free-standing HfO2 slab (parent phase: monoclinic P21/c, orientation: (-101), cation layers: 8), with 3 adsorbed NH3 per face in a 35 Å² surface unit cell
functional: r2SCAN on r2SCAN+rVV10 geometries
remark: not checked against measurements
γ_surf (mean of both faces, relative to the crystal and free NH3 at 0 K): 0.32 J m⁻²
formation energy relative to monoclinic P21/c bulk and gas-phase NH3 at 0 K: 87.3 meV per cation
energy of adsorption on the initially bare film, per NH3 (negative when energetically favoured): -0.933 eV